DFT results

ωB97X-D3(BJ) gives gaseous RuHF3⁻ (quartet, anion of: trifluorohydridoruthenium) a Ru–H distance of 1.630 Å, a smallest ruthenium–fluorine internuclear separation (central atom to ligand) of 1.899 Å, a maximum Ru–F distance (central atom to ligand) of 1.981 Å, a F-Ru-F bond angle (min.) of 93 °, a max. bond angle F-Ru-F of 171 ° and a smallest F–Ru–H valence angle of 89 °. PBE0-D3(BJ) predicts that gaseous RuHBr2 has an interatomic distance between the central ruthenium atom and the hydrogen atom of the ligand of 1.555 Å, an interatomic distance between the central ruthenium atom and the bromine atom of the ligand of 2.345 Å, a partial charge on the central Ru from IAO population analysis of 0.74 e and a QTAIM charge on the central Ru of 0.86 e. ωB97X-D3(BJ) predicts that gaseous RuH2(PF3)4⁺ (doublet, cation of: dihydridotetrakis(trifluorophosphine)ruthenium) has a Ru–H distance (center to ligand) of 1.618 Å, a smallest ruthenium–phosphorus internuclear separation (central atom to ligand) of 2.209 Å, a maximum Ru–P distance (central atom to ligand) of 2.332 Å, a H–Ru–H valence angle of 104 °, a smallest H–Ru–P valence angle of 68 ° and a largest H–Ru–P bond angle of 177 °. ωB97X-D3(BJ) gives the gas-phase ligand exchange Ru(dmpd)2 + AlH3 → RuH(dmpd) + AlH2(dmpd) (dmpd: 2,4-dimethylpentadienyl) a Ru-H bond length in the first product (bond formed by the reaction) of 1.64 Å, a Mayer bond order of the new Ru-H bond in the first product of 0.88, a net atomic charge of Ru in the first product by Hirshfeld partitioning of 0.33 e, a r(Al–C) for the bond formed in the second product of 2.00 Å, a Mayer bond index for the Al-C bond formed in the second product of 1.53 and a net charge on Al in the second product from Hirshfeld population analysis of 0.34 e. ωB97X-D3(BJ) predicts that the gas-phase reaction RuCp2 + SiH(NH2)3 → RuHCp + Si(NH2)3(cyclo[CHCHCHCHCH]) (second reactant: a molecular model of a hydride on nitride; surface modeled: silicon nitride) has a Ru-H bond length in the first product (bond formed by the reaction) of 1.66 Å, a Mayer bond order of the new Ru-H bond in the first product of 0.91, a net atomic charge of Ru in the first product by Hirshfeld partitioning of 0.30 e, a r(Si–C) for the bond formed in the second product of 1.91 Å, a Mayer bond index for the Si-C bond formed in the second product of 0.92 and a net charge on Si in the second product from Hirshfeld population analysis of 0.45 e. ωB97X-D3(BJ) gives the gas-phase ligand exchange RuF5 + AlH(CH3)2 → RuHF4 + Al(CH3)2F a Ru-H bond length in the first product (bond formed by the reaction) of 1.55 Å, a Mayer bond order of the new Ru-H bond in the first product of 0.93, a net atomic charge of Ru in the first product by Hirshfeld partitioning of 0.88 e, a r(Al–F) for the bond formed in the second product of 1.67 Å, a Mayer bond index for the Al-F bond formed in the second product of 1.06 and a net charge on Al in the second product from Hirshfeld population analysis of 0.65 e. ωB97X-D3(BJ) gives gaseous RuH2(PF3)4⁻ (doublet, anion of: dihydridotetrakis(trifluorophosphine)ruthenium) a Ru–H distance (center to ligand) of 1.628 Å, a smallest ruthenium–phosphorus internuclear separation (central atom to ligand) of 2.165 Å, a maximum Ru–P distance (central atom to ligand) of 2.344 Å, a H–Ru–H valence angle of 81 °, a smallest H–Ru–P valence angle of 81 ° and a largest H–Ru–P bond angle of 170 °. ωB97X-D3(BJ) predicts that the gas-phase ligand exchange Ru(EtCp)(dmpd) + AlH3 → RuH(EtCp) + AlH2(dmpd) (dmpd: 2,4-dimethylpentadienyl) has a Ru-H bond length in the first product (bond formed by the reaction) of 1.66 Å, a Mayer bond order of the new Ru-H bond in the first product of 0.91, a net atomic charge of Ru in the first product by Hirshfeld partitioning of 0.29 e, a r(Al–C) for the bond formed in the second product of 2.00 Å, a Mayer bond index for the Al-C bond formed in the second product of 1.53 and a net charge on Al in the second product from Hirshfeld population analysis of 0.34 e. ωB97X-D3(BJ) gives gaseous RuH3 (name: ruthenium trihydride) a Ru–H distance (center to ligand) of 1.561 Å and a H–Ru–H valence angle of 100 °. ωB97X-D3(BJ) predicts that the gas-phase ligand exchange Ru(C2H5)Cp(CO)2 + BH3 → RuHCp(CO)2 + BH2CH2CH3 has a Ru-H bond length in the first product (bond formed by the reaction) of 1.58 Å, a Mayer bond order of the new Ru-H bond in the first product of 0.82, a net atomic charge of Ru in the first product by Hirshfeld partitioning of 0.26 e, a r(B–C) for the bond formed in the second product of 1.56 Å, a Mayer bond index for the B-C bond formed in the second product of 1.10 and a net charge on B in the second product from Hirshfeld population analysis of 0.17 e. PBE0-D3(BJ) gives gaseous RuHCl2 an interatomic distance between the central ruthenium atom and the hydrogen atom of the ligand of 1.556 Å, an interatomic distance between the central ruthenium atom and the chlorine atom of the ligand of 2.210 Å, a partial charge on the central Ru from IAO population analysis of 0.82 e and a QTAIM charge on the central Ru of 1.00 e. ωB97X-D3(BJ) gives gaseous RuH (name: ruthenium monohydride) a Ru–H distance of 1.605 Å. ωB97X-D3(BJ) predicts that gaseous RuH2(CO)2 (name: dicarbonyldihydridoruthenium) has a Ru–H distance (center to ligand) of 1.547 Å, a Ru–C distance (center to ligand) of 1.920 Å, a C–Ru–C valence angle of 159 °, a smallest C–Ru–H valence angle of 82 °, a largest C–Ru–H bond angle of 83 ° and a H–Ru–H valence angle of 89 °. ωB97X-D3(BJ) predicts that gaseous RuHCl (name: chlorohydridoruthenium) (remark: a ground state's spin is unsure) has a Ru–H distance of 1.679 Å, a Ru–Cl distance of 2.262 Å and a Cl–Ru–H interatomic angle of 156 °. ωB97X-D3(BJ) gives the reactant complex of the gas-phase abstraction RuCl4 + H → RuCl3 + HCl (doublet) (remark: spin-contaminated) a length of the additional Ru-H bond between the two reactants of 1.54 Å, a MBO of the extra Ru–H bond between the two reactants of 0.91, a Hirshfeld charge of the first reactant fragment of -0.04 e and a sum of atomic spin populations over the first reactant of 1.03. ωB97X-D3(BJ) gives gaseous RuHCl2⁻ (triplet, anion of: dichlorohydridoruthenium) a Ru–H distance of 1.557 Å, a Ru–Cl distance (center to ligand) of 2.319 Å, a Cl–Ru–Cl valence angle of 169 °, a smallest Cl–Ru–H valence angle of 92 ° and a largest Cl–Ru–H bond angle of 99 °.